Calculated properties

NaCuBrI (space group P3m1), (11-20) surface, 8.7 Å film; PBEsol; surface energy 0.12 J/m^2
cubic FeYF$_6$ (space group #225), (001) slab, film thickness 4.1 Å; PET-OMat-S (machine-learned potential); surface energy 0.70 J/m^2
monoclinic PbS (space group #11); PBEsol; cell length a 5.861 angstrom; length of lattice vector b 4.001 angstrom; unit-cell parameter c 9.790 angstrom; density ρ 6.944 g/cm³; average nearest-neighbor distance 2.728 angstrom; interaxial angle β in the conventional cell 94.47 deg [measured: PbS (cubic, Fm-3m): density = 7.5 g/cm³]
tetragonal NiPtCo$_2$ (space group #139); LDA+SOC; density of states within about 0.2 eV of the Fermi energy 1.254 states/eV per atom; largest local spin magnetic moment μ$_{spin}$ 1.663 Bohr magnetons; maximum absolute m$_{orb}$ over all atomic sites 0.095 Bohr magnetons
monoclinic ordered Al$_{0.25}$In$_{0.5}$Ga$_{0.25}$P$_{0.75}$Sb$_{0.25}$ (space group #6); LDA; conduction-band effective mass 0.09 m_0
Ca4Cu (space group P-421c); r2SCAN; density of states within about 0.4 eV of the Fermi energy 0.897 states/eV per atom; elastic modulus C$_{11}$ 48.00 GPa; elastic modulus C$_{12}$ 13.19 GPa; elastic modulus C$_{13}$ 10.64 GPa; elastic modulus C$_{33}$ 37.04 GPa; elastic modulus C$_{44}$ 0.05 GPa
orthorhombic InRbPo (space group #63), (110) slab, film thickness 8.9 Å; HSE03; calculated E$_g$ (direct) 0.579 eV
tetragonal VTi$_2$Ge$_2$ (space group #127); PBEsol; elastic modulus C$_{33}$ 214.3 GPa; elastic modulus C$_{44}$ 123.0 GPa; Poisson's ratio (Hill) 0.244; longitudinal acoustic velocity (polycrystalline average) 6.638 km/s; polycrystalline transverse sound velocity 3.862 km/s; elastic-constant Debye temperature T$_D$ 517.7 K
scheelite-type KTcO4 (space group I41/a), (001) surface, 9.4 Å film; PBEsol; surface energy 0.15 J/m^2
Ga6Al2AsSb7 (space group P3m1), neutral Ga vacancy (site 2 of 6), 48-atom cell; r2SCAN; mean radial shift ⟨Δr⟩ of the defect's first neighbours (negative if inward) -0.294 angstrom; largest displacement of a host atom 0.321 angstrom
tetragonal CoRh$_4$Ir$_5$ (space group #123), Ag substitutional on Ir (site 2 of 3), 20% Ag substitution; r2SCAN; density of states within about 0.4 eV of the Fermi energy 1.047 states/eV per atom; spin polarization near the Fermi level -5.25 %; total magnetization of the cell 2.69 Bohr magnetons; largest local spin magnetic moment μ$_{spin}$ 2.125 Bohr magnetons
monoclinic ordered In$_{0.4}$Ga$_{0.6}$As$_{0.8}$Sb$_{0.2}$ (space group #8), neutral Cu at an interstitial site, supercell size: 30 atoms; r2SCAN; calculated HOMO-LUMO gap 0.000 eV
tetragonal Al$_4$Au$_3$La$_2$Ge (space group #115), neutral La self-interstitial, vs. pure elements, 30 atoms/cell; MACE-MPA-0 (machine-learned potential); E$_f$ 3.25 eV
NiAs-type AlAs (space group #194), Si substitutional on As, 1 of 36 replaced; PBEsol; ΔE$_{sub}$ 1.25 eV
TlGaSe2 (space group I4/mcm); HSE06; E$_{form}$ -0.66 eV atom⁻¹
Au7AgIn2Sn2 (space group C2/m), Al substituting for Sn, 1 in 4; r2SCAN (remark: doubtful); density of states within about 0.4 eV of the Fermi energy 0.363 states/eV per atom